Simulation summary

With DD-PBE0 + transition-state theory with r2SCAN prefactors, we obtain for H_i in a-In-Ga-Zn-O (In:Ga:Zn = 1:4:1) (site mean) (remark: a learned potential made the glass; not checked against measurements; in r2SCAN it would probably ionise first at some sites; a larger cell would probably lower r2SCAN's barrier at some sites) a log10 hopping rate [s⁻¹], metal-bound H to OH, lowest-E_a hop, charge state -1, 100 °C of -2.8, a log10 hopping rate [s⁻¹], metal-bound H to OH, lowest-E_a hop, charge state -1, 250 °C of 1.8 and a log10 hopping rate [s⁻¹], metal-bound H to OH, lowest-E_a hop, charge state -1, 400 °C of 4.4.

Calculations on (H2)_i in amorphous In–Ga–Zn–O (In:Ga:Zn = 1:1:2) (mean of void-adjacent sites) with HSE06 + transition-state theory with r2SCAN prefactors (remark: a learned potential made the glass; not checked against measurements) yield a log10 of the hop frequency (s⁻¹) of H2 over its lowest migration barrier at 100 °C, q = 0 of 0.0, a log10 of the hop frequency (s⁻¹) of H2 over its lowest migration barrier at 250 °C, q = 0 of 3.6 and a log10 of the hop frequency (s⁻¹) of H2 over its lowest migration barrier at 400 °C, q = 0 of 5.5.

With HSE06 + transition-state theory with r2SCAN prefactors, we obtain for a-In-Ga-O (In:Ga = 1:1) containing an H_i defect (site mean) (remark: a learned potential made the glass; not checked against measurements; only 9 of 32 sites gave a value; in r2SCAN it would probably ionise first at some sites; a larger cell would probably lower r2SCAN's barrier at some sites) a log10 hopping rate [s⁻¹], metal-bound H to OH, lowest-E_a hop, charge state -1, 100 °C of -1.0, a log10 hopping rate [s⁻¹], metal-bound H to OH, lowest-E_a hop, charge state -1, 250 °C of 3.1 and a log10 hopping rate [s⁻¹], metal-bound H to OH, lowest-E_a hop, charge state -1, 400 °C of 5.4.

Calculations on an O vacancy holding one H in amorphous Ga-Zn oxide (Ga:Zn = 1:1) (site mean) with HSE06 (relaxed in HSE06) + transition-state theory with r2SCAN prefactors (remark: a learned potential made the glass; not checked against measurements) yield a log10 hopping rate [s⁻¹], metal-bound H to OH, lowest-E_a hop, charge state +1, 100 °C of -4.9, a log10 hopping rate [s⁻¹], metal-bound H to OH, lowest-E_a hop, charge state +1, 250 °C of 0.3 and a log10 hopping rate [s⁻¹], metal-bound H to OH, lowest-E_a hop, charge state +1, 400 °C of 3.2.

With HSE06 (relaxed in HSE06) + transition-state theory with r2SCAN prefactors, we obtain for an O vacancy holding two H in amorphous Ga-Zn oxide (Ga:Zn = 1:2) (mean over sites) (remark: a learned potential made the glass; not checked against measurements) a log10 k_hop(100 °C) in s⁻¹, minimum-E_a H migration between metal cations, defect charge 0 of 5.0, a log10 k_hop(250 °C) in s⁻¹, minimum-E_a H migration between metal cations, defect charge 0 of 7.4 and a log10 k_hop(400 °C) in s⁻¹, minimum-E_a H migration between metal cations, defect charge 0 of 8.7.

With HISS + transition-state theory with r2SCAN prefactors, we obtain for single hydrogen atom at an oxygen vacancy site in amorphous In-Ga-Zn oxide, cation ratio In:Ga:Zn = 5:1:3 (site mean) (remark: a learned potential made the glass; not checked against measurements; in r2SCAN it would probably ionise first at some sites) a log10 hopping rate [s⁻¹], metal-bound H to OH, lowest-E_a hop, charge state +1, 100 °C of -6.5, a log10 hopping rate [s⁻¹], metal-bound H to OH, lowest-E_a hop, charge state +1, 250 °C of -0.9 and a log10 hopping rate [s⁻¹], metal-bound H to OH, lowest-E_a hop, charge state +1, 400 °C of 2.3.

Calculations on oxygen vacancy in amorphous mixed In–Ga oxide, metal ratio In:Ga = 1:5 (site mean) with HSE06 (relaxed in HSE06) + transition-state theory with r2SCAN prefactors (remark: a learned potential made the glass; not checked against measurements; only 12 of 32 sites gave a value; in r2SCAN it would probably ionise first at most sites; a larger cell would probably lower r2SCAN's barrier at most sites) yield a log₁₀ Γ_v (Γ_v in s⁻¹), minimum-barrier vacancy hop, charge 0, T = 100 °C of -12.5, a log₁₀ Γ_v (Γ_v in s⁻¹), minimum-barrier vacancy hop, charge 0, T = 250 °C of -4.8 and a log₁₀ Γ_v (Γ_v in s⁻¹), minimum-barrier vacancy hop, charge 0, T = 400 °C of -0.5.

Calculations on two H at a single O vacancy site in amorphous In Ga Zn oxide with In, Ga and Zn in the atomic ratio 1:2:1 (site mean) with HSE06 + transition-state theory with r2SCAN prefactors (remark: a learned potential made the glass; not checked against measurements) yield a log10 k_hop(100 °C) in s⁻¹, minimum-E_a H migration between metal cations, defect charge 0 of 4.0, a log10 k_hop(250 °C) in s⁻¹, minimum-E_a H migration between metal cations, defect charge 0 of 6.5 and a log10 k_hop(400 °C) in s⁻¹, minimum-E_a H migration between metal cations, defect charge 0 of 7.9.

Calculations on the H_O defect, a single H in place of O, in a-In2O3 (site mean) with HSE06 (relaxed in HSE06) + transition-state theory with r2SCAN prefactors (remark: a learned potential made the glass; not checked against measurements; in r2SCAN it would probably ionise first at most sites) yield a log10 k_hop(100 °C) in s⁻¹, minimum-E_a H migration between metal cations, defect charge +1 of -10.4, a log10 k_hop(250 °C) in s⁻¹, minimum-E_a H migration between metal cations, defect charge +1 of -3.6 and a log10 k_hop(400 °C) in s⁻¹, minimum-E_a H migration between metal cations, defect charge +1 of 0.2.

Calculations on (H2)_i in amorphous In–Ga–Zn–O (In:Ga:Zn = 5:1:6) (mean of void-adjacent sites) with HSE06 (relaxed in HSE06) + transition-state theory with r2SCAN prefactors (remark: a learned potential made the glass; not checked against measurements) yield a log10 of the hop frequency (s⁻¹) of H2 over its lowest migration barrier at 100 °C, q = 0 of -1.0, a log10 of the hop frequency (s⁻¹) of H2 over its lowest migration barrier at 250 °C, q = 0 of 2.9 and a log10 of the hop frequency (s⁻¹) of H2 over its lowest migration barrier at 400 °C, q = 0 of 5.1.

Calculations on H_i in a-In-Ga-Zn-O (In:Ga:Zn = 2:1:3) (site mean) with HSE06 + transition-state theory with r2SCAN prefactors (remark: a learned potential made the glass; not checked against measurements; in r2SCAN it would probably ionise first at some sites) yield a log10 k_hop(100 °C) in s⁻¹, minimum-E_a H migration between metal cations, defect charge -1 of 3.0, a log10 k_hop(250 °C) in s⁻¹, minimum-E_a H migration between metal cations, defect charge -1 of 6.0 and a log10 k_hop(400 °C) in s⁻¹, minimum-E_a H migration between metal cations, defect charge -1 of 7.6.

With HSE06 (relaxed in HSE06) + transition-state theory with r2SCAN prefactors, we obtain for an O vacancy holding one H in amorphous In-Ga oxide (In:Ga = 2:1) (mean over sites) (remark: a learned potential made the glass; not checked against measurements; in r2SCAN it would probably ionise first at some sites) a log10 hopping rate [s⁻¹], metal-bound H to OH, lowest-E_a hop, charge state +1, 100 °C of -2.6, a log10 hopping rate [s⁻¹], metal-bound H to OH, lowest-E_a hop, charge state +1, 250 °C of 1.9 and a log10 hopping rate [s⁻¹], metal-bound H to OH, lowest-E_a hop, charge state +1, 400 °C of 4.5.

Calculations on oxygen vacancy in amorphous mixed In–Zn oxide, metal ratio In:Zn = 2:1 (site mean) with DD-PBE0 + transition-state theory with r2SCAN prefactors (remark: a learned potential made the glass; not checked against measurements; only 7 of 32 sites gave a value; in r2SCAN it would probably ionise first at most sites; a larger cell would probably lower r2SCAN's barrier at most sites) yield a log₁₀ Γ_v (Γ_v in s⁻¹), minimum-barrier vacancy hop, charge 0, T = 100 °C of -5.7, a log₁₀ Γ_v (Γ_v in s⁻¹), minimum-barrier vacancy hop, charge 0, T = 250 °C of 0.0 and a log₁₀ Γ_v (Γ_v in s⁻¹), minimum-barrier vacancy hop, charge 0, T = 400 °C of 3.2.

Calculations on hydrogen–vacancy complex (one H in V_O) in amorphous InGaZnO4 quenched at a rate of 3 K ps⁻¹ (site mean) with DD-PBE0 + transition-state theory with r2SCAN prefactors (remark: a learned potential made the glass; not checked against measurements; in r2SCAN it would probably ionise first at some sites) yield a log10 k_hop(100 °C) in s⁻¹, minimum-E_a H migration between metal cations, defect charge +1 of -10.0, a log10 k_hop(250 °C) in s⁻¹, minimum-E_a H migration between metal cations, defect charge +1 of -3.2 and a log10 k_hop(400 °C) in s⁻¹, minimum-E_a H migration between metal cations, defect charge +1 of 0.5.

Calculations on a V_O+2H complex in a-InGaO (In:Ga = 3:1) (site mean) with HISS + transition-state theory with r2SCAN prefactors (remark: a learned potential made the glass; not checked against measurements; in r2SCAN it would probably ionise first at some sites; a larger cell would probably lower r2SCAN's barrier at most sites) yield a common logarithm of the lowest-barrier rate per second for one of two metal-bound H moving to form a hydroxyl, the other H staying on metal, q = 0, 100 °C of -4.3, a common logarithm of the lowest-barrier rate per second for one of two metal-bound H moving to form a hydroxyl, the other H staying on metal, q = 0, 250 °C of 0.7 and a common logarithm of the lowest-barrier rate per second for one of two metal-bound H moving to form a hydroxyl, the other H staying on metal, q = 0, 400 °C of 3.6.

With HISS + transition-state theory with r2SCAN prefactors, we obtain for H_i in a-In-Ga-Zn-O (In:Ga:Zn = 1:1:4) (site mean) (remark: a learned potential made the glass; not checked against measurements; in r2SCAN it would probably ionise first at some sites) a log10 k_hop(100 °C) in s⁻¹, minimum-E_a H migration between metal cations, defect charge -1 of 2.6, a log10 k_hop(250 °C) in s⁻¹, minimum-E_a H migration between metal cations, defect charge -1 of 5.6 and a log10 k_hop(400 °C) in s⁻¹, minimum-E_a H migration between metal cations, defect charge -1 of 7.2.

Calculations on two H at a single O vacancy site in amorphous In Ga Zn oxide with In, Ga and Zn in the atomic ratio 2:3:1 (site mean) with HSE06 (relaxed in HSE06) + transition-state theory with r2SCAN prefactors (remark: a learned potential made the glass; not checked against measurements) yield a common logarithm of the lowest-barrier rate per second for one of two metal-bound H moving to form a hydroxyl, the other H staying on metal, q = 0, 100 °C of -4.7, a common logarithm of the lowest-barrier rate per second for one of two metal-bound H moving to form a hydroxyl, the other H staying on metal, q = 0, 250 °C of 0.4 and a common logarithm of the lowest-barrier rate per second for one of two metal-bound H moving to form a hydroxyl, the other H staying on metal, q = 0, 400 °C of 3.3.

With r2SCAN + transition-state theory, we obtain for molecular H2 at an interstitial site in a-In-Zn-O (In:Zn atomic ratio 1:1) (mean of void-adjacent sites) (remark: a learned potential made the glass; not checked against measurements) a log10 of the rate per second for H2 converting to one H on a metal site and a hydroxyl, lowest-barrier path, charge 0, at 100 °C of 7.5, a log10 of the rate per second for H2 converting to one H on a metal site and a hydroxyl, lowest-barrier path, charge 0, at 250 °C of 8.8 and a log10 of the rate per second for H2 converting to one H on a metal site and a hydroxyl, lowest-barrier path, charge 0, at 400 °C of 9.5.

Calculations on oxygen vacancy in amorphous mixed Ga–Zn oxide, metal ratio Ga:Zn = 5:1 (site mean) with HISS + transition-state theory with r2SCAN prefactors (remark: a learned potential made the glass; not checked against measurements) yield a log₁₀ Γ_v (Γ_v in s⁻¹), minimum-barrier vacancy hop, charge +2, T = 100 °C of 2.0, a log₁₀ Γ_v (Γ_v in s⁻¹), minimum-barrier vacancy hop, charge +2, T = 250 °C of 5.2 and a log₁₀ Γ_v (Γ_v in s⁻¹), minimum-barrier vacancy hop, charge +2, T = 400 °C of 7.0.

Calculations on single hydrogen atom at an oxygen vacancy site in amorphous In-Ga-Zn oxide, cation ratio In:Ga:Zn = 1:3:2 (site mean) with r2SCAN + transition-state theory (remark: a learned potential made the glass; not checked against measurements) yield a log10 k_hop(100 °C) in s⁻¹, minimum-E_a H migration between metal cations, defect charge +1 of -8.9, a log10 k_hop(250 °C) in s⁻¹, minimum-E_a H migration between metal cations, defect charge +1 of -2.5 and a log10 k_hop(400 °C) in s⁻¹, minimum-E_a H migration between metal cations, defect charge +1 of 1.1.

With r2SCAN + transition-state theory, we obtain for a V_O+2H complex in a-GaZnO (Ga:Zn = 1:5) (site mean) (remark: a learned potential made the glass; not checked against measurements) a common logarithm of the lowest-barrier rate per second for one of two metal-bound H moving to form a hydroxyl, the other H staying on metal, q = 0, 100 °C of -10.1, a common logarithm of the lowest-barrier rate per second for one of two metal-bound H moving to form a hydroxyl, the other H staying on metal, q = 0, 250 °C of -3.5 and a common logarithm of the lowest-barrier rate per second for one of two metal-bound H moving to form a hydroxyl, the other H staying on metal, q = 0, 400 °C of 0.2.

Calculations on (H2)_i in amorphous In–Ga–Zn–O (In:Ga:Zn = 3:1:2) (mean of void-adjacent sites) with DD-PBE0 + transition-state theory with r2SCAN prefactors (remark: a learned potential made the glass; not checked against measurements) yield a log10 of the hop frequency (s⁻¹) of H2 over its lowest migration barrier at 100 °C, q = 0 of -1.0, a log10 of the hop frequency (s⁻¹) of H2 over its lowest migration barrier at 250 °C, q = 0 of 2.7 and a log10 of the hop frequency (s⁻¹) of H2 over its lowest migration barrier at 400 °C, q = 0 of 4.8.

Calculations on an O vacancy holding one H in amorphous In-Ga-Zn oxide (In:Ga:Zn = 2:1:2) (mean over sites) with HSE06 (relaxed in HSE06) + transition-state theory with r2SCAN prefactors (remark: a learned potential made the glass; not checked against measurements; in r2SCAN it would probably ionise first at some sites) yield a log10 hopping rate [s⁻¹], metal-bound H to OH, lowest-E_a hop, charge state +1, 100 °C of -2.8, a log10 hopping rate [s⁻¹], metal-bound H to OH, lowest-E_a hop, charge state +1, 250 °C of 1.7 and a log10 hopping rate [s⁻¹], metal-bound H to OH, lowest-E_a hop, charge state +1, 400 °C of 4.3.

Calculations on an O vacancy holding one H in amorphous In-Zn oxide (In:Zn = 5:1) (site mean) with DD-PBE0 + transition-state theory with r2SCAN prefactors (remark: a learned potential made the glass; not checked against measurements; in r2SCAN it would probably ionise first at some sites) yield a log10 hopping rate [s⁻¹], metal-bound H to OH, lowest-E_a hop, charge state +1, 100 °C of -1.4, a log10 hopping rate [s⁻¹], metal-bound H to OH, lowest-E_a hop, charge state +1, 250 °C of 2.8 and a log10 hopping rate [s⁻¹], metal-bound H to OH, lowest-E_a hop, charge state +1, 400 °C of 5.1.